Computed values

* elementary step CH2NH2* → CHNH2* + H* on D0₂₃-type ZrAl3(110) with Al termination: RPBE//rev-vdW-DF2 reaction barrier measured from the adsorbed reactant 1.62 eV
* the reaction CH3OH* → CH3* + OH* on Ir(211) precovered with 1.6 hfac per nm², 1.82 nm² cell, hfac: hexafluoroacetylacetonate: RPBE//rev-vdW-DF2 reaction barrier measured from the adsorbed reactant 1.74 eV, reverse barrier height, Eb,rev, from products at infinite separation on the surface 2.26 eV
* reaction Ni(iPr-dad)2* → Ni(iPr-dad)* + iPr-dad* on Al/Ni-terminated NiAl(110) precovered with 21.9 Ni per nm², 1.64 nm² cell, iPr-dad: 1,4-diisopropyl-1,4-diazabutadiene: RPBE//rev-vdW-DF2 (remark: the barrier may be far too high, as the path may not begin at the reactant's lowest pose; may include the slab's own magnetism; the program warned about an electronic state; DFT didn't follow the whole path; the reactant is unbound in this method, so this means little) reaction barrier measured from the adsorbed reactant 0.48 eV
* the reaction N2O* → N2* + O* on Ru(0001) precovered with 1.3 cod per nm², 1.59 nm² cell, cod: 1,5-cyclooctadiene: rev-vdW-DF2 (remark: this method missed its lab check on clean surfaces' barriers) reaction barrier measured from the adsorbed reactant 0.11 eV, reverse barrier height, Eb,rev, from products at infinite separation on the surface 2.74 eV, apparent activation energy relative to the gas-phase reactant -1.31 eV
* elementary step *SiBr3Cl → *SiBr2Cl + *Br over Sc/Si-terminated ScSi(010) (lattice parameters ordered c < a < b): rev-vdW-DF2 (remark: this method missed its lab check; it probably has a faster way to split; the saddle is mainly another motion than the bond's breaking) reaction barrier measured from the adsorbed reactant 0.00 eV, apparent activation energy relative to the gas-phase reactant -3.23 eV
* RhCl(PF3)2* dissociation into RhCl(PF3)* and PF3* on Cl-precovered Rh(211) (5.6 Cl/nm²), 1.78 nm² cell: rev-vdW-DF2 (remark: this method missed its lab check on clean surfaces' barriers; a bond is so stretched that an adsorbate may be little more than its pieces; an adsorbed state may be short-lived; it may split as it lands) reaction barrier measured from the adsorbed reactant 0.05 eV
* MoBr4* → MoBr3* + Br* over Si-terminated Mo3Si(110) in the presence of 3.7 N(CH3)2 per nm², cell cross-section 1.35 nm^2: r2SCAN+rVV10//rev-vdW-DF2 (remark: the same calculation in rev-vdW-DF2 missed its lab check on clean surfaces' barriers; the layer rearranges into a higher form than its reference, and a lower one may exist; the search may have missed a lower arrangement of the layer) reaction barrier measured from the adsorbed reactant 0.19 eV, change in apparent activation energy relative to the clean surface, both measured from the gas phase 1.15 eV
* bond-breaking step that turns adsorbed CHCNH2 into adsorbed CHCNH plus hydrogen adatom on Co/Si-terminated CoSi2(110): r2SCAN+rVV10//rev-vdW-DF2 (remark: the same calculation in rev-vdW-DF2 missed its lab check) reaction barrier measured from the adsorbed reactant 1.52 eV, apparent activation energy relative to the gas-phase reactant -1.77 eV
* the reaction Hf(HI)(NH)I2* → Hf(NH)I2* + HI* on Hf/N-terminated HfN(100): rev-vdW-DF2 (remark: this method missed its lab check; freeing the products takes more than this barrier; a reactant or product has no intact minimum) reaction barrier measured from the adsorbed reactant 0.19 eV
* loss of one H atom from adsorbed CH3NCH2 to the surface, forming CH3NCH* and H*, on Si-terminated Mo5Si3(110): r2SCAN+rVV10//rev-vdW-DF2 (remark: the same calculation in rev-vdW-DF2 missed its lab check; the barrier may be too low, as DFT didn't follow the whole path) reaction barrier measured from the adsorbed reactant 1.23 eV, apparent activation energy relative to the gas-phase reactant -1.23 eV
* splitting of chemisorbed Al(CH3)3Cl into adsorbed Al(CH3)3 and a chlorine adatom on Al-terminated θ-CuAl2(001): optB88-vdW//rev-vdW-DF2 (remark: the same calculation in rev-vdW-DF2 missed its lab check) reaction barrier measured from the adsorbed reactant 0.45 eV
* surface reaction SiI3N(CH3)2_ads → SiI2N(CH3)2_ads + I_ads on tetragonal MoSi2(110) terminated by both Mo and Si atoms: r2SCAN+rVV10//rev-vdW-DF2 (remark: the same calculation in rev-vdW-DF2 missed its lab check; only an estimate, as no saddle converged; further bonds break past the saddle) reaction barrier measured from the adsorbed reactant 0.08 eV, apparent activation energy relative to the gas-phase reactant -2.67 eV
* Hf(CH3O)(CH3)(ads) → Hf(CH3O)(ads) + CH3(ads) on HfSi(210) (Si termination, cell axes b < c < a): RPBE//rev-vdW-DF2 reaction barrier measured from the adsorbed reactant 1.55 eV
* H-transfer step from adsorbed Mo(CH2CHCHCH2)3 to the Mo(110) surface, Mo(CH2CHCHCH2)3* → Mo(CH2CHCHCH2)2(CH2CHCCH2)* + H*: rev-vdW-DF2 (remark: this method missed its lab check; the barrier may be far too high, as the path may not begin at the reactant's lowest pose) reaction barrier measured from the adsorbed reactant 0.93 eV
* reaction Ti(N(CH3)2)4* → Ti(CH3NCH2)(N(CH3)2)3* + H* on Si-terminated C54-TiSi2(111) precovered with 3.9 N(CH3)2 per nm², cell cross-section 1.82 nm^2: RPBE//rev-vdW-DF2 (remark: the search may have missed a lower arrangement of the layer; the reactant is unbound in this method, so this means little) reaction barrier measured from the adsorbed reactant 1.74 eV
* the reaction CHCHCHCHCH* → CHCHCHCHC* + H* on Al/Ru-terminated RuAl(110): RPBE//rev-vdW-DF2 (remark: the top lies below the separated reactants or products) reaction barrier measured from the adsorbed reactant -0.10 eV
* the reaction Cu(CH3C(O)CHC(CH2)O)(P(CH3)3)* → Cu(P(CH3)3)* + CH3C(O)CHC(CH2)O* on Al/Cu-terminated η2-CuAl(001) (axes b < c < a): rev-vdW-DF2 (remark: this method missed its lab check; a bond is so stretched that an adsorbate may be little more than its pieces) reaction barrier measured from the adsorbed reactant 0.14 eV
* reaction Co(iPr-dad)2* → Co(CH3CH(CH3)NCHCNCH(CH3)CH3)(iPr-dad)* + H* on Co/Si-terminated CoSi(100) precovered with 0.6 iPr-dad per nm², 1.56 nm² cell, iPr-dad: 1,4-diisopropyl-1,4-diazabutadiene: rev-vdW-DF2 (remark: this method missed its lab check on clean surfaces' barriers) reaction barrier measured from the adsorbed reactant 0.54 eV, change in apparent activation energy relative to the clean surface, both measured from the gas phase 0.11 eV
* the reaction CO2* → CO* + O* on Ru/Si-terminated CsCl-type RuSi(110) precovered with 6.2 CO per nm², 0.97 nm² cell: RPBE//rev-vdW-DF2 (remark: the reactant is unbound in this method, so this means little) reaction barrier measured from the adsorbed reactant 0.97 eV
* N(CH3)2 ligand loss from Al(N(CH3)2)Cl* to give AlCl* and N(CH3)2* on the Al-terminated (10-11) surface of Ni2Al3: rev-vdW-DF2 (remark: this method missed its lab check) reaction barrier measured from the adsorbed reactant 0.81 eV
* reaction Ni(iPr-amd)2* → Ni(CH3CH(CH3)NC(CH2)NCH(CH3)CH3)(iPr-amd)* + H* on Ni/Si-terminated NiSi(111) precovered with 0.6 iPr-amd per nm², 1.54 nm² cell, iPr-amd: N,N'-diisopropylacetamidinate: optB88-vdW//rev-vdW-DF2 (remark: the same calculation in rev-vdW-DF2 missed its lab check on clean surfaces' barriers; the surface itself rearranges) reaction barrier measured from the adsorbed reactant 1.50 eV
* F-transfer step from adsorbed CF4 to the Co(0001) surface, CF4* → CF3* + F*: optB88-vdW//rev-vdW-DF2 (remark: the same calculation in rev-vdW-DF2 missed its lab check) reaction barrier measured from the adsorbed reactant 1.46 eV, apparent activation energy relative to the gas-phase reactant 1.25 eV
* reaction Ta((CH3)3CN)(N(CH3)2)2(NH)* → Ta((CH3)3CN)(N(CH3)2)(NH)* + N(CH3)2* on N-terminated ε-TaN(10-11): optB88-vdW//rev-vdW-DF2 (remark: the same calculation in rev-vdW-DF2 missed its lab check) reaction barrier measured from the adsorbed reactant 0.52 eV